[PBEsol] half-Heusler MgPtSb (F-43m): lowest optical phonon frequency at Γ (imaginary shown as negative) = 137.7 1/cm
[rev-vdW-DF2] Pb4C3Ge (Amm2, #38): lowest optical phonon frequency at Γ (imaginary shown as negative) = 37.42 1/cm
[SevenNet-l3i5 (machine-learned potential)] HfWSiPd (Pmmm, #47), at 10 GPa (remark: doubtful: it relaxed to a cell whose proportions differ from the given one's by over 8%): lowest optical phonon frequency at Γ (imaginary shown as negative) = 94.87 1/cm
[PBEsol] ordered Mg0.5Cd0.5Te (I-42d, #122), under uniaxial strain of +3% in the [001] direction: lowest optical phonon frequency at Γ (imaginary shown as negative) = 39.81 1/cm, average electronic part of the relative permittivity = 6.940, static refractive index n(0) averaged over directions = 2.635
[r2SCAN] PtCuAl3 (P3m1), +2% biaxial strain in the (0001) plane: lowest optical phonon frequency at Γ (imaginary shown as negative) = 103.7 1/cm
[PET-OMAD-S (machine-learned potential)] ordered HgSe0.25Te0.75 (P3m1, #156): lowest optical phonon frequency at Γ (imaginary shown as negative) = 13.44 1/cm
[MACE-MPA-0 (machine-learned potential)] Sn2Ag3Au3 (P-6m2, #187): lowest optical phonon frequency at Γ (imaginary shown as negative) = 28.64 1/cm
[LDA] AgBiAsI (R3m), on the lattice of AgBiPI: lowest optical phonon frequency at Γ (imaginary shown as negative) = 66.39 1/cm
[PET-MAD-S 1.6 (machine-learned potential)] GeZnSSe (Pmm2): lowest optical phonon frequency at Γ (imaginary shown as negative) = -87.64 1/cm
[PBEsol] SnSi2GeO8 (C2, #5), under uniaxial strain of +2.4% in the [010] direction: lowest optical phonon frequency at Γ (imaginary shown as negative) = 62.41 1/cm
[r²SCAN+rVV10] tetragonal LaOBiS2, under uniaxial strain of +1.5% in the [110] direction: lowest optical phonon frequency at Γ (imaginary shown as negative) = -102.3 1/cm
[r2SCAN] fluorite-type Ga2Pt (Fm-3m, #225), (001) biaxial strain, ε = -0.8%: lowest optical phonon frequency at Γ (imaginary shown as negative) = 161.3 1/cm
[PET-OMat-S (machine-learned potential)] CoRuNb (Imma, #74): lowest optical phonon frequency at Γ (imaginary shown as negative) = -72.43 1/cm
[PBEsol] Ca3GeS (Pnma, #62): lowest optical phonon frequency at Γ (imaginary shown as negative) = 37.91 1/cm
[GFN1-xTB (tight binding)] Ag3Cl2Br (I4/mmm, #139): lowest optical phonon frequency at Γ (imaginary shown as negative) = 12.21 1/cm
[PBE] AlPdLi2 (F-43m, #216): lowest optical phonon frequency at Γ (imaginary shown as negative) = 194.2 1/cm
[MACE-MPA-0 (machine-learned potential)] TaVGe2 (R-3m, #166): lowest optical phonon frequency at Γ (imaginary shown as negative) = 115.1 1/cm
[PBE] Sn2NiAg (P-3m1, #164): lowest optical phonon frequency at Γ (imaginary shown as negative) = 93.18 1/cm
[PET-MAD-S 1.6+D3(BJ) (machine-learned potential)] Ga4TeSe2S (P3m1), -4.5% biaxial strain in the (0001) plane: lowest optical phonon frequency at Γ (imaginary shown as negative) = 19.28 1/cm
[PBE+D3(BJ)] ordered MoSe1.5Te0.5 (P3m1, #156), (0001) in-plane biaxial strain of -3%, no out-of-plane cell relaxation: lowest optical phonon frequency at Γ (imaginary shown as negative) = 35.15 1/cm
[LDA] lead zirconium oxide (PbZrO3) (P4mm, #99), lattice parameters set to PbTiO3 values: lowest optical phonon frequency at Γ (imaginary shown as negative) = 42.98 1/cm
[PBE] AlGaSb2 (P-4m2): lowest optical phonon frequency at Γ (imaginary shown as negative) = 58.87 1/cm
[PBE] GaBAs2 (R3m, #160): lowest optical phonon frequency at Γ (imaginary shown as negative) = 80.75 1/cm
[PBEsol] nickel monosilicide (NiSi) (Pmmn, #59), (100) biaxial strain, ε = +2.4%: lowest optical phonon frequency at Γ (imaginary shown as negative) = 168.2 1/cm